Simulation summary

Crystal & Method & Remark & Result \\
\hline
amorphous zirconium lutetium lanthanum hafnium oxide (Zr$_{0.64}$Lu$_{0.18}$La$_{0.13}$Hf$_{0.05}$O$_{1.845}$) & r²SCAN+rVV10 & a learned potential made the glass & c$_v$ (harmonic, 500 K) 0.439 J/g·K; c$_v$ (harmonic, 600 K) 0.452 J/g·K \\
amorphous Hf$_{22.7}$Sc$_{13.4}$Si$_{4.5}$O$_{29.7}$N$_{29.7}$ & r²SCAN+rVV10 & a learned potential made the glass & c$_v$ (harmonic, 100 K) 0.129 J/g·K; c$_v$ (harmonic, 150 K) 0.196 J/g·K; c$_v$ (harmonic, 200 K) 0.251 J/g·K; c$_v$ (harmonic, 250 K) 0.292 J/g·K; c$_v$ (harmonic, 300 K) 0.323 J/g·K; c$_v$ (harmonic, 400 K) 0.363 J/g·K \\
amorphous Hf56Al20Zr17Nb7 oxide & r²SCAN+rVV10 & a learned potential made the glass & c$_v$ (harmonic, 500 K) 0.407 J/g·K; c$_v$ (harmonic, 600 K) 0.422 J/g·K \\
amorphous B63H30N7 at 1.746 g/cm³ & r²SCAN+rVV10 & a learned potential made the glass & c$_v$ (harmonic, 500 K) 1.94 J/g·K; c$_v$ (harmonic, 600 K) 2.16 J/g·K \\
amorphous Ta77Ti16Nb7 oxide & r²SCAN+rVV10 & a learned potential made the glass & c$_v$ (harmonic, 100 K) 0.138 J/g·K; c$_v$ (harmonic, 150 K) 0.206 J/g·K; c$_v$ (harmonic, 200 K) 0.258 J/g·K; c$_v$ (harmonic, 250 K) 0.297 J/g·K; c$_v$ (harmonic, 300 K) 0.327 J/g·K; c$_v$ (harmonic, 400 K) 0.367 J/g·K \\
amorphous Si25Te40Se35 & r²SCAN+rVV10 & a learned potential made the glass & c$_v$ (harmonic, 100 K) 0.189 J/g·K; c$_v$ (harmonic, 150 K) 0.224 J/g·K; c$_v$ (harmonic, 200 K) 0.246 J/g·K; c$_v$ (harmonic, 250 K) 0.259 J/g·K; c$_v$ (harmonic, 300 K) 0.267 J/g·K; c$_v$ (harmonic, 400 K) 0.277 J/g·K \\
amorphous arsenic-selenium (21 at.% As and 79 at.% Se) & r²SCAN+rVV10 & a learned potential made the glass & c$_v$ (harmonic, 500 K) 0.314 J/g·K; c$_v$ (harmonic, 600 K) 0.315 J/g·K \\
amorphous germanium-antimony-tellurium (15 at.% Ge, 47 at.% Sb and 38 at.% Te) & r²SCAN+rVV10 & a learned potential made the glass & c$_v$ (harmonic, 500 K) 0.212 J/g·K; c$_v$ (harmonic, 600 K) 0.213 J/g·K \\